Formula  Space group  Functional  Result  experiment
RhBi3  Pnma  rev-vdW-DF2  density 11.10 g/cm³; energy above competing phases 13 meV/atom; states at Fermi level 0.57 per eV per atom  density 11.34 g/cm³ (powder, 293 K, annealed at 250 C, immersion in CCl4)
monoclinic RbNaTeO3  #14  r2SCAN+rVV10  density 4.40 g/cm³; energy above competing phases 32 meV/atom; cohesive energy 3.79 eV/atom  -
tetragonal CaLaAsTe  #123  GGA-PBEsol  density 5.30 g/cm³; energy above competing phases 74 meV/atom; states at Fermi level 0.02 per eV per atom  -
monoclinic CdZn3Ga4Sb4Te4  #6  r2SCAN+rVV10  density 5.67 g/cm³; energy above competing phases 18 meV/atom; cohesive energy 2.83 eV/atom  -
tetragonal Be4HfO6  #121  r²SCAN  density 5.89 g/cm³; energy above competing phases 207 meV/atom; cohesive energy 6.51 eV/atom  -
Ga2MoO6  Pbcn  r²SCAN  density 6.01 g/cm³; energy above competing phases 55 meV/atom; cohesive energy 5.18 eV/atom  -
hexagonal BaZnSiO4 (barium zinc orthosilicate)  #173  r²SCAN  density 4.70 g/cm³; energy above competing phases 10 meV/atom; cohesive energy 5.59 eV/atom  -
Li3InO3  R-3  r2SCAN+rVV10  density 4.38 g/cm³; energy above competing phases 22 meV/atom; cohesive energy 4.27 eV/atom  Li3InO3 (P-3c1): density 4.4 g/cm³ (single crystal, X-ray density, X-ray diffraction)
orthorhombic ScZrMnAl2Si  #36  r²SCAN  density 4.51 g/cm³; energy above competing phases 94 meV/atom; cohesive energy 4.69 eV/atom; states at Fermi level 0.49 per eV per atom  -
tetragonal Fe2CoNi3  #123  r²SCAN  density 8.63 g/cm³; cohesive energy 4.73 eV/atom; states at Fermi level 0.706 per eV per atom  -
trigonal Bi2Se  #164  r2SCAN+rVV10  density 8.60 g/cm³; cohesive energy 2.82 eV/atom; states at Fermi level 0.098 per eV per atom  -
TaWCoSn  I4/mmm  r²SCAN  density 13.11 g/cm³; energy above competing phases 147 meV/atom; cohesive energy 6.02 eV/atom; states at Fermi level 0.32 per eV per atom  -
tetragonal Ta3Ru  #129  r²SCAN  density 15.91 g/cm³; energy above competing phases 16 meV/atom; cohesive energy 7.84 eV/atom; states at Fermi level 0.43 per eV per atom  -
rhombohedral RbInO2  #166  r²SCAN  density 6.21 g/cm³; energy above competing phases -52 meV/atom; cohesive energy 3.93 eV/atom  -
Ga15PbSnSb15  Cm  r2SCAN+rVV10  density 5.71 g/cm³; energy above competing phases 32 meV/atom; cohesive energy 3.08 eV/atom  -
orthorhombic Hf2Ru5Ga2  #63  r²SCAN  density 12.32 g/cm³; energy above competing phases 69 meV/atom; cohesive energy 6.06 eV/atom; states at Fermi level 0.56 per eV per atom  -
orthorhombic KBC7  #47  r²SCAN  density 1.88 g/cm³; energy above competing phases 11 meV/atom; cohesive energy 6.83 eV/atom; states at Fermi level 0.00 per eV per atom  -
Pt2Se3  R-3m  r2SCAN+rVV10  density 10.29 g/cm³; energy above competing phases 16 meV/atom; cohesive energy 4.47 eV/atom; states at Fermi level 0.24 per eV per atom  -
orthorhombic beryllium silicon nitride  #33  r²SCAN  density 3.24 g/cm³; cohesive energy 5.91 eV/atom  density 3.24 g/cm³ (298 K, X-ray)
monoclinic ZrTe2O8  #3  r²SCAN  density 5.54 g/cm³; energy above competing phases 39 meV/atom; cohesive energy 4.67 eV/atom  -
triclinic Zn29SiTe24S6  #1  HSEsol  density 5.51 g/cm³; energy above competing phases 64 meV/atom  -
triclinic NaGdCd10O8S4  #1  r²SCAN  density 5.67 g/cm³; energy above competing phases 135 meV/atom; cohesive energy 3.35 eV/atom  -
orthorhombic ordered Hf0.5Ti0.5O2  #29  r²SCAN  density 7.42 g/cm³; energy above competing phases 14 meV/atom; cohesive energy 7.29 eV/atom  Hf0.5Ti0.5O2 (Pbcn): density 7.21 g/cm³
triclinic Hg10GeTcTe4S8  #1  r2SCAN+rVV10  density 7.51 g/cm³; energy above competing phases 186 meV/atom; cohesive energy 2.29 eV/atom  -